{"formula": "YSn₃", "sg": "Pm3̄m, no. 221", "case": "(111) face, film thickness 5.3 Å", "xc": "DFT-PBEsol", "remark": "doubtful", "average DOS within approximately ±0.2 eV of the Fermi level [states/eV per atom]": 0.507}
{"formula": "NiSi", "sg": "Pmmn, no. 59", "case": "(010) face, film thickness 8.1 Å", "xc": "r2SCAN+rVV10", "average DOS within approximately ±0.2 eV of the Fermi level [states/eV per atom]": 0.287}
{"formula": "TiNbSiGe", "sg": "Cm, no. 8", "xc": "DFT-PBE", "average DOS within approximately ±0.2 eV of the Fermi level [states/eV per atom]": 0.459, "mean Fermi velocity ⟨vF⟩ [10⁵ m/s]": 4.887}
{"formula": "Mg₃Au", "sg": "P6₃/mmc, no. 194", "case": "(0001) face, film thickness 12.7 Å", "xc": "DFT-PBE", "remark": "doubtful", "average DOS within approximately ±0.2 eV of the Fermi level [states/eV per atom]": 0.315}
{"formula": "Li₂AuP", "sg": "P6₃/mmc, no. 194", "case": "(0001) face, film thickness 15.6 Å", "xc": "DFT-PBEsol", "average DOS within approximately ±0.2 eV of the Fermi level [states/eV per atom]": 0.075}
{"formula": "TiOCl", "sg": "Pmmn, no. 59", "xc": "DFT (LDA)", "average DOS within approximately ±0.2 eV of the Fermi level [states/eV per atom]": 0.527}
{"formula": "Pt₂Pd₃", "sg": "Immm, no. 71", "case": "(001) face, film thickness 13.9 Å", "xc": "DFT-PBEsol", "average DOS within approximately ±0.2 eV of the Fermi level [states/eV per atom]": 1.959}
{"formula": "ZrWC₂", "sg": "P6̄m2, no. 187", "xc": "WC", "average DOS within approximately ±0.2 eV of the Fermi level [states/eV per atom]": 0.174}
{"formula": "CoAl₆", "sg": "C2/m, no. 12", "case": "(100) face, film thickness 4.3 Å", "xc": "DFT-PBEsol", "average DOS within approximately ±0.2 eV of the Fermi level [states/eV per atom]": 0.674}
{"formula": "L11 NiCu", "case": "(101̄0) face, film thickness 3.6 Å", "xc": "DFT-PBEsol", "average DOS within approximately ±0.2 eV of the Fermi level [states/eV per atom]": 1.341, "spin polarisation near the Fermi level [%]": -68.04, "max. atomic spin moment ms [μB]": 0.586}
{"formula": "InTe", "case": "(001) surface slab, approximately 9 Å thick", "xc": "AM05", "average DOS within approximately ±0.2 eV of the Fermi level [states/eV per atom]": 0.421}
{"formula": "Hf₂TaC₃", "sg": "C2/m, no. 12", "case": "(100) face, film thickness 20.4 Å", "xc": "DFT-PBEsol", "remark": "doubtful: the k-mesh, or the interpolation on it, may be too coarse", "average DOS within approximately ±0.2 eV of the Fermi level [states/eV per atom]": 0.218}
{"formula": "hcp Hf", "sg": "P6₃/mmc, no. 194", "case": "(112̄0) face, film thickness 4.8 Å", "xc": "DFT-r2SCAN", "average DOS within approximately ±0.2 eV of the Fermi level [states/eV per atom]": 0.838}
{"formula": "Ge₂SiC", "sg": "P3m1, no. 156", "xc": "DFT-r2SCAN", "average DOS within approximately ±0.2 eV of the Fermi level [states/eV per atom]": 0.119}
{"formula": "CoCu", "sg": "P6̄m2, no. 187", "case": "(112̄0) face, film thickness 7.5 Å", "xc": "optB86b-vdW", "average DOS within approximately ±0.2 eV of the Fermi level [states/eV per atom]": 1.133, "spin polarisation near the Fermi level [%]": -74.31, "max. atomic spin moment ms [μB]": 1.801}
{"formula": "Y2C", "case": "(11-20) film, about 7 Å thick, with Lu for the outermost Y", "xc": "r2SCAN+rVV10", "average DOS within approximately ±0.2 eV of the Fermi level [states/eV per atom]": 0.666}
{"formula": "NiFe", "case": "(101) surface slab, thickness ≈ 10 Å, indexed as {111} in the underlying cubic cell", "xc": "DFT-PBE", "average DOS within approximately ±0.2 eV of the Fermi level [states/eV per atom]": 0.887, "spin polarisation near the Fermi level [%]": -61.73, "max. atomic spin moment ms [μB]": 2.822}
{"formula": "Si₃C", "sg": "R3m, no. 160", "case": "(112̄0) face, film thickness 5.1 Å", "xc": "DFT-PBEsol", "average DOS within approximately ±0.2 eV of the Fermi level [states/eV per atom]": 0.379}
{"formula": "PdNi", "case": "(110) surface slab, thickness ≈ 9 Å, indexed as {100} in the underlying cubic cell", "xc": "DFT-r2SCAN", "average DOS within approximately ±0.2 eV of the Fermi level [states/eV per atom]": 1.166, "spin polarisation near the Fermi level [%]": -75.60, "max. atomic spin moment ms [μB]": 1.074}
{"formula": "AgCu2", "sg": "P-3m1", "case": "(10-10) surface, 7.0 Å film", "xc": "DFT-r2SCAN", "remark": "doubtful: the k-mesh, or the interpolation on it, may be too coarse", "average DOS within approximately ±0.2 eV of the Fermi level [states/eV per atom]": 0.264}
{"formula": "Cu₃Al", "sg": "Pmmn, no. 59", "case": "(100) face, film thickness 4.2 Å", "xc": "revPBE", "average DOS within approximately ±0.2 eV of the Fermi level [states/eV per atom]": 0.414}
{"formula": "Be₂Cr", "sg": "P6₃/mmc, no. 194", "case": "(101̄0) face, film thickness 3.6 Å", "xc": "vdW-DF-cx", "remark": "doubtful", "average DOS within approximately ±0.2 eV of the Fermi level [states/eV per atom]": 0.676}
{"formula": "Ta₂NbC₃", "sg": "P6̄2m, no. 189", "case": "(101̄1) face, film thickness 7.5 Å", "xc": "DFT-r2SCAN", "average DOS within approximately ±0.2 eV of the Fermi level [states/eV per atom]": 0.310}
{"formula": "Pt₂Ni₃", "case": "(100) surface slab, ≈8-Å-thick layer, film plane {211} in the underlying cubic frame, outermost Pt exchanged for Mn", "xc": "optB88-vdW", "average DOS within approximately ±0.2 eV of the Fermi level [states/eV per atom]": 1.199, "spin polarisation near the Fermi level [%]": -59.73, "max. atomic spin moment ms [μB]": 3.817}
{"formula": "CoNiAsSb", "sg": "P3m1", "xc": "DFT (LDA)", "average DOS within approximately ±0.2 eV of the Fermi level [states/eV per atom]": 0.621, "mean Fermi velocity ⟨vF⟩ [10⁵ m/s]": 4.680}
{"formula": "ScSe", "case": "(110) surface slab, approximately 12 Å thick", "xc": "DFT-PBEsol", "average DOS within approximately ±0.2 eV of the Fermi level [states/eV per atom]": 0.574}
{"formula": "Sr3CrN3", "sg": "P63/m", "case": "(0001) surface, 13.0 Å film", "xc": "DFT-r2SCAN", "remark": "doubtful: a reported test of magnetic order or of stability may not show what is said of it", "average DOS within approximately ±0.2 eV of the Fermi level [states/eV per atom]": 0.194}
{"formula": "ZnSiSb₂", "sg": "R3m, no. 160", "case": "(112̄0) face, film thickness 10.7 Å", "xc": "DFT-PBEsol", "remark": "doubtful", "average DOS within approximately ±0.2 eV of the Fermi level [states/eV per atom]": 0.214}
{"formula": "SnSi₂CGe₂", "sg": "Imm2, no. 44", "xc": "vdW-DF-cx", "average DOS within approximately ±0.2 eV of the Fermi level [states/eV per atom]": 0.226}
{"formula": "Au3In", "sg": "I4/mmm", "case": "(100) surface, 6.2 Å film", "xc": "DFT-PBE", "remark": "doubtful", "average DOS within approximately ±0.2 eV of the Fermi level [states/eV per atom]": 0.341}
{"formula": "CoPdGeSi", "sg": "P2₁, no. 4", "xc": "DFT-PBEsol", "average DOS within approximately ±0.2 eV of the Fermi level [states/eV per atom]": 0.496}
{"formula": "Cu3Pt", "sg": "Pm-3m", "case": "(111) surface, 4.3 Å film", "xc": "DFT (LDA)", "remark": "doubtful", "average DOS within approximately ±0.2 eV of the Fermi level [states/eV per atom]": 0.415}